With r2SCAN, we obtain for Ti₃Te in Pm-3m a maximum magnetic moment on an individual atom of 0.63 μ_B and a FM stabilisation energy against the most favourable competing order of -17.7 meV per magnetic atom.